Relaxed structures from a DFT study of MoOF4 adsorbed on Mo(110) precovered with 10.7 Si per nm²

They can include metastable forms and reference structures, such as a clean host or a free molecule. Learned potentials proposed many of the starting structures, and made any amorphous part.

A slab (F4Mo65OSi12, net moment 0.2 μB), relaxed in rev-vdW-DF2 with the first 32 atoms held:
82
Lattice="10.9074 0 0 -3.6358 10.2836 0 0 0 27.5" pbc="T T F"
Mo 0 0 6
Mo 2.727 0 6
Mo 5.454 0 6
Mo 8.181 0 6
Mo -0.909 2.571 6
Mo 1.818 2.571 6
Mo 4.545 2.571 6
Mo 7.272 2.571 6
Mo -1.818 5.142 6
Mo 0.909 5.142 6
Mo 3.636 5.142 6
Mo 6.363 5.142 6
Mo -2.727 7.713 6
Mo 0 7.713 6
Mo 2.727 7.713 6
Mo 5.454 7.713 6
Mo 0.909 1.285 8.226
Mo 3.636 1.285 8.226
Mo 6.363 1.285 8.226
Mo 9.089 1.285 8.226
Mo 0 3.856 8.226
Mo 2.727 3.856 8.226
Mo 5.454 3.856 8.226
Mo 8.181 3.856 8.226
Mo -0.909 6.427 8.226
Mo 1.818 6.427 8.226
Mo 4.545 6.427 8.226
Mo 7.272 6.427 8.226
Mo -1.818 8.998 8.226
Mo 0.909 8.998 8.226
Mo 3.636 8.998 8.226
Mo 6.363 8.998 8.226
Mo 2.73 0.005 10.432
Mo 8.185 0.007 10.437
Mo 4.541 2.564 10.442
Mo 9.994 2.564 10.437
Mo 0.913 5.145 10.435
Mo 6.367 5.147 10.439
Mo -0.003 7.715 10.448
Mo 2.725 7.706 10.433
Mo 8.176 7.706 10.436
Mo 1.817 2.574 10.455
Mo 7.269 2.573 10.456
Mo -1.812 5.138 10.488
Mo 3.643 5.137 10.493
Mo 5.451 7.712 10.454
Mo -3.631 10.281 10.487
Mo 1.825 10.28 10.486
Mo 3.592 1.31 12.613
Mo 9.05 1.316 12.616
Mo 0.058 3.817 12.575
Mo 5.511 3.815 12.586
Mo 1.772 6.463 12.601
Mo 7.234 6.459 12.614
Mo -1.764 8.961 12.567
Mo 3.693 8.956 12.573
Mo 0.906 1.279 12.744
Mo 8.187 3.862 12.746
Mo -0.913 6.421 12.743
Mo 0.908 8.998 12.729
Mo 6.367 9.004 12.745
Mo 6.357 1.278 12.751
Mo 2.733 3.862 12.754
Mo 4.543 6.422 12.75
Si 4.492 2.727 14.613
Si -0.969 2.763 14.611
Si 0.704 5.139 14.606
Si 6.187 5.139 14.605
Si -2.79 7.914 14.608
Si 2.643 7.92 14.607
Si -1.113 10.279 14.607
Si 4.348 10.278 14.605
Si 4.942 0.323 14.825
Si 10.387 0.372 14.85
Si 3.084 5.542 14.817
Si 8.575 5.522 14.847
F 2.052 2.769 16.971
F 3.874 4.514 17.507
F 3.593 0.875 17.766
Mo 3.597 2.728 18.042
F 5.457 2.598 18.127
O 3.063 2.886 19.613

A slab (F4Mo65OSi12), relaxed in rev-vdW-DF2 with the first 32 atoms held:
82
Lattice="10.9074 0 0 -3.6358 10.2836 0 0 0 27.5" pbc="T T F"
Mo 0 0 6
Mo 2.727 0 6
Mo 5.454 0 6
Mo 8.181 0 6
Mo -0.909 2.571 6
Mo 1.818 2.571 6
Mo 4.545 2.571 6
Mo 7.272 2.571 6
Mo -1.818 5.142 6
Mo 0.909 5.142 6
Mo 3.636 5.142 6
Mo 6.363 5.142 6
Mo -2.727 7.713 6
Mo 0 7.713 6
Mo 2.727 7.713 6
Mo 5.454 7.713 6
Mo 0.909 1.285 8.226
Mo 3.636 1.285 8.226
Mo 6.363 1.285 8.226
Mo 9.089 1.285 8.226
Mo 0 3.856 8.226
Mo 2.727 3.856 8.226
Mo 5.454 3.856 8.226
Mo 8.181 3.856 8.226
Mo -0.909 6.427 8.226
Mo 1.818 6.427 8.226
Mo 4.545 6.427 8.226
Mo 7.272 6.427 8.226
Mo -1.818 8.998 8.226
Mo 0.909 8.998 8.226
Mo 3.636 8.998 8.226
Mo 6.363 8.998 8.226
Mo 2.729 0.005 10.429
Mo 8.185 0.007 10.438
Mo 4.541 2.566 10.443
Mo 9.993 2.564 10.436
Mo 0.915 5.146 10.436
Mo 6.366 5.147 10.441
Mo 0 7.715 10.448
Mo 2.726 7.704 10.436
Mo 8.175 7.706 10.434
Mo 1.816 2.573 10.454
Mo 7.267 2.574 10.457
Mo -1.812 5.139 10.485
Mo 3.643 5.136 10.495
Mo 5.452 7.713 10.454
Mo -3.633 10.282 10.485
Mo 1.824 10.279 10.487
Mo 3.587 1.308 12.61
Mo 9.047 1.317 12.615
Mo 0.058 3.816 12.572
Mo 5.509 3.817 12.6
Mo 1.776 6.456 12.613
Mo 7.242 6.468 12.606
Mo -1.764 8.964 12.561
Mo 3.696 8.953 12.574
Mo 0.902 1.279 12.745
Mo 6.354 1.275 12.749
Mo 8.187 3.866 12.746
Mo -0.911 6.422 12.738
Mo 0.91 8.995 12.729
Mo 6.368 9.007 12.747
Mo 2.728 3.858 12.751
Mo 4.546 6.421 12.755
Si 7.967 0.009 14.607
Si 4.47 2.709 14.605
Si 9.917 2.773 14.609
Si 0.689 5.144 14.608
Si 6.224 5.151 14.586
Si -2.781 7.919 14.606
Si 2.646 7.919 14.61
Si -1.122 10.273 14.612
Si 4.925 0.323 14.816
Si 3.083 5.528 14.842
Si 8.601 5.528 14.847
Si 10.366 0.385 14.851
F 7.221 2.774 16.715
F 5.311 4.316 17.437
F 6.027 0.749 17.736
Mo 5.847 2.599 17.99
F 4.042 2.267 18.319
O 6.56 2.871 19.471

A slab (F4Mo65OSi12), relaxed in rev-vdW-DF2 with the first 32 atoms held:
82
Lattice="10.9074 0 0 -3.6358 10.2836 0 0 0 27.5" pbc="T T F"
Mo 0 0 6
Mo 2.727 0 6
Mo 5.454 0 6
Mo 8.181 0 6
Mo -0.909 2.571 6
Mo 1.818 2.571 6
Mo 4.545 2.571 6
Mo 7.272 2.571 6
Mo -1.818 5.142 6
Mo 0.909 5.142 6
Mo 3.636 5.142 6
Mo 6.363 5.142 6
Mo -2.727 7.713 6
Mo 0 7.713 6
Mo 2.727 7.713 6
Mo 5.454 7.713 6
Mo 0.909 1.285 8.226
Mo 3.636 1.285 8.226
Mo 6.363 1.285 8.226
Mo 9.089 1.285 8.226
Mo 0 3.856 8.226
Mo 2.727 3.856 8.226
Mo 5.454 3.856 8.226
Mo 8.181 3.856 8.226
Mo -0.909 6.427 8.226
Mo 1.818 6.427 8.226
Mo 4.545 6.427 8.226
Mo 7.272 6.427 8.226
Mo -1.818 8.998 8.226
Mo 0.909 8.998 8.226
Mo 3.636 8.998 8.226
Mo 6.363 8.998 8.226
Mo 2.732 0.007 10.438
Mo 8.183 0.005 10.429
Mo 4.539 2.564 10.436
Mo 9.995 2.566 10.442
Mo 0.913 5.147 10.441
Mo 6.369 5.146 10.436
Mo 2.722 7.706 10.434
Mo 5.454 7.714 10.448
Mo 8.179 7.704 10.437
Mo 1.813 2.574 10.457
Mo 7.27 2.573 10.454
Mo -1.81 5.136 10.494
Mo 3.642 5.139 10.485
Mo -0.002 7.713 10.454
Mo -3.629 10.279 10.488
Mo 1.82 10.282 10.485
Mo 3.594 1.317 12.615
Mo 9.041 1.308 12.61
Mo 0.055 3.817 12.598
Mo 5.511 3.816 12.571
Mo 1.787 6.467 12.606
Mo 7.23 6.456 12.613
Mo -1.758 8.954 12.575
Mo 3.69 8.964 12.561
Mo 0.901 1.275 12.749
Mo 6.356 1.279 12.744
Mo 2.733 3.866 12.746
Mo 4.543 6.422 12.739
Mo 0.914 9.007 12.747
Mo 6.364 8.996 12.73
Mo 8.182 3.858 12.75
Mo -0.908 6.421 12.754
Si 2.515 0.01 14.606
Si 9.923 2.712 14.604
Si 4.465 2.774 14.609
Si 6.144 5.142 14.607
Si 0.767 5.151 14.587
Si 2.672 7.918 14.606
Si 8.101 7.916 14.61
Si 4.33 10.275 14.612
Si 10.377 0.326 14.817
Si 3.145 5.528 14.847
Si 8.539 5.526 14.843
Si 4.914 0.386 14.852
F 1.795 2.758 16.707
F -0.118 4.283 17.455
F 0.632 0.724 17.738
Mo 0.44 2.571 18.001
F 9.549 2.223 18.35
O 1.17 2.847 19.473

A slab (F4Mo65OSi12), relaxed in rev-vdW-DF2 with the first 32 atoms held:
82
Lattice="10.9074 0 0 -3.6358 10.2836 0 0 0 27.5" pbc="T T F"
Mo 0 0 6
Mo 2.727 0 6
Mo 5.454 0 6
Mo 8.181 0 6
Mo -0.909 2.571 6
Mo 1.818 2.571 6
Mo 4.545 2.571 6
Mo 7.272 2.571 6
Mo -1.818 5.142 6
Mo 0.909 5.142 6
Mo 3.636 5.142 6
Mo 6.363 5.142 6
Mo -2.727 7.713 6
Mo 0 7.713 6
Mo 2.727 7.713 6
Mo 5.454 7.713 6
Mo 0.909 1.285 8.226
Mo 3.636 1.285 8.226
Mo 6.363 1.285 8.226
Mo 9.089 1.285 8.226
Mo 0 3.856 8.226
Mo 2.727 3.856 8.226
Mo 5.454 3.856 8.226
Mo 8.181 3.856 8.226
Mo -0.909 6.427 8.226
Mo 1.818 6.427 8.226
Mo 4.545 6.427 8.226
Mo 7.272 6.427 8.226
Mo -1.818 8.998 8.226
Mo 0.909 8.998 8.226
Mo 3.636 8.998 8.226
Mo 6.363 8.998 8.226
Mo 2.733 0.004 10.436
Mo 8.184 0.005 10.441
Mo 1.818 2.573 10.448
Mo 4.544 2.563 10.436
Mo 9.993 2.564 10.434
Mo 0.911 5.147 10.429
Mo 6.367 5.149 10.438
Mo 2.723 7.708 10.443
Mo 8.175 7.706 10.436
Mo 7.27 2.571 10.454
Mo -1.815 5.141 10.485
Mo 3.642 5.138 10.487
Mo -0.002 7.715 10.454
Mo 5.449 7.716 10.457
Mo -3.629 10.281 10.485
Mo 1.826 10.278 10.495
Mo 3.594 1.315 12.613
Mo 9.059 1.326 12.606
Mo 0.054 3.822 12.561
Mo 5.514 3.812 12.574
Mo 1.769 6.45 12.61
Mo 7.23 6.458 12.614
Mo -1.76 8.957 12.573
Mo 3.691 8.959 12.6
Mo 0.907 1.28 12.738
Mo 2.728 3.854 12.729
Mo 8.186 3.865 12.747
Mo -0.916 6.421 12.745
Mo 4.537 6.417 12.749
Mo 6.369 9.008 12.746
Mo 6.364 1.279 12.754
Mo 0.91 9 12.751
Si 2.507 0.003 14.608
Si 8.041 0.009 14.586
Si -0.963 2.777 14.606
Si 4.463 2.778 14.61
Si 0.695 5.131 14.612
Si 6.149 5.152 14.606
Si 2.653 7.851 14.605
Si 8.098 7.915 14.609
Si 4.901 0.387 14.842
Si 10.419 0.386 14.847
Si 3.107 5.465 14.816
Si 8.548 5.527 14.851
F 5.41 7.911 16.718
F 3.497 9.449 17.442
F 4.222 5.884 17.738
Mo 4.038 7.733 17.994
F 2.234 7.396 18.324
O 4.752 8.007 19.474

A slab (F4Mo65OSi12, net moment 0.2 μB), relaxed in rev-vdW-DF2 with the first 32 atoms held:
82
Lattice="10.9074 0 0 -3.6358 10.2836 0 0 0 27.5" pbc="T T F"
Mo 0 0 6
Mo 2.727 0 6
Mo 5.454 0 6
Mo 8.181 0 6
Mo -0.909 2.571 6
Mo 1.818 2.571 6
Mo 4.545 2.571 6
Mo 7.272 2.571 6
Mo -1.818 5.142 6
Mo 0.909 5.142 6
Mo 3.636 5.142 6
Mo 6.363 5.142 6
Mo -2.727 7.713 6
Mo 0 7.713 6
Mo 2.727 7.713 6
Mo 5.454 7.713 6
Mo 0.909 1.285 8.226
Mo 3.636 1.285 8.226
Mo 6.363 1.285 8.226
Mo 9.089 1.285 8.226
Mo 0 3.856 8.226
Mo 2.727 3.856 8.226
Mo 5.454 3.856 8.226
Mo 8.181 3.856 8.226
Mo -0.909 6.427 8.226
Mo 1.818 6.427 8.226
Mo 4.545 6.427 8.226
Mo 7.272 6.427 8.226
Mo -1.818 8.998 8.226
Mo 0.909 8.998 8.226
Mo 3.636 8.998 8.226
Mo 6.363 8.998 8.226
Mo 2.733 0.004 10.437
Mo 8.184 0.005 10.441
Mo 1.818 2.573 10.448
Mo 4.543 2.563 10.437
Mo 9.993 2.564 10.434
Mo 0.912 5.147 10.429
Mo 6.367 5.148 10.438
Mo 2.723 7.708 10.442
Mo 8.175 7.706 10.436
Mo 7.269 2.571 10.454
Mo -1.815 5.14 10.485
Mo 3.642 5.137 10.488
Mo -0.002 7.715 10.454
Mo 5.449 7.716 10.457
Mo -3.63 10.281 10.485
Mo 1.825 10.278 10.494
Mo 3.594 1.314 12.613
Mo 9.059 1.325 12.606
Mo 0.054 3.822 12.561
Mo 5.514 3.812 12.575
Mo 1.769 6.45 12.609
Mo 7.23 6.459 12.614
Mo -1.76 8.958 12.572
Mo 3.691 8.958 12.598
Mo 0.907 1.28 12.739
Mo 2.728 3.854 12.731
Mo 8.186 3.865 12.747
Mo -0.916 6.421 12.744
Mo 4.537 6.417 12.75
Mo 6.369 9.008 12.746
Mo 6.363 1.279 12.754
Mo 0.91 9 12.75
Si 2.508 0.001 14.608
Si 8.037 0.009 14.588
Si -0.964 2.777 14.605
Si 4.465 2.773 14.61
Si 0.692 5.133 14.611
Si 6.152 5.153 14.606
Si 2.651 7.854 14.603
Si 8.099 7.915 14.609
Si 4.903 0.384 14.843
Si 10.415 0.386 14.847
Si 3.102 5.471 14.818
Si 8.55 5.528 14.852
F 5.458 7.875 16.684
F 3.547 9.389 17.458
F 4.313 5.832 17.715
Mo 4.119 7.679 17.997
F 2.325 7.321 18.363
O 4.866 7.949 19.461

A slab (F4Mo65OSi12, net moment 0.8 μB), relaxed in rev-vdW-DF2 with the first 32 atoms held:
82
Lattice="10.9074 0 0 -3.6358 10.2836 0 0 0 27.5" pbc="T T F"
Mo 0 0 6
Mo 2.727 0 6
Mo 5.454 0 6
Mo 8.181 0 6
Mo -0.909 2.571 6
Mo 1.818 2.571 6
Mo 4.545 2.571 6
Mo 7.272 2.571 6
Mo -1.818 5.142 6
Mo 0.909 5.142 6
Mo 3.636 5.142 6
Mo 6.363 5.142 6
Mo -2.727 7.713 6
Mo 0 7.713 6
Mo 2.727 7.713 6
Mo 5.454 7.713 6
Mo 0.909 1.285 8.226
Mo 3.636 1.285 8.226
Mo 6.363 1.285 8.226
Mo 9.089 1.285 8.226
Mo 0 3.856 8.226
Mo 2.727 3.856 8.226
Mo 5.454 3.856 8.226
Mo 8.181 3.856 8.226
Mo -0.909 6.427 8.226
Mo 1.818 6.427 8.226
Mo 4.545 6.427 8.226
Mo 7.272 6.427 8.226
Mo -1.818 8.998 8.226
Mo 0.909 8.998 8.226
Mo 3.636 8.998 8.226
Mo 6.363 8.998 8.226
Mo 2.733 0.009 10.438
Mo 4.538 2.567 10.428
Mo 7.268 2.561 10.428
Mo 9.995 2.565 10.428
Mo 6.369 5.144 10.423
Mo 0.904 5.154 10.444
Mo 2.722 7.706 10.432
Mo 4.556 10.28 10.43
Mo 1.813 2.575 10.461
Mo -1.812 5.143 10.487
Mo 3.635 5.145 10.486
Mo -0.008 7.72 10.465
Mo 5.457 7.71 10.457
Mo 8.18 7.703 10.463
Mo -3.62 10.276 10.496
Mo 1.821 10.279 10.486
Mo 3.604 1.325 12.62
Mo 9.049 1.311 12.611
Mo 0.051 3.823 12.596
Mo 5.497 3.832 12.559
Mo 7.212 6.421 12.645
Mo 1.786 6.47 12.616
Mo -1.746 8.982 12.625
Mo 3.701 8.959 12.565
Mo 0.918 1.308 12.725
Mo 6.354 1.279 12.724
Mo 8.153 3.819 12.671
Mo 2.732 3.866 12.745
Mo 4.538 6.416 12.734
Mo 0.925 9.01 12.741
Mo -0.917 6.408 12.806
Mo 6.369 9.004 12.767
Si 8.132 7.803 14.478
Si 7.922 0.002 14.618
Si 2.579 0.06 14.617
Si 4.503 2.778 14.621
Si 9.86 2.775 14.615
Si 6.258 5.026 14.644
Si 0.807 5.108 14.599
Si 2.679 7.924 14.611
Si 4.991 0.381 14.845
Si 10.336 0.4 14.819
Si 8.73 5.126 14.796
Si 3.169 5.521 14.853
F -2.78 7.902 16.178
F 5.471 7.695 16.542
Mo 6.716 8.163 17.885
F -3.251 9.78 18.036
O 7.349 6.872 18.725
F 5.355 8.768 19.004
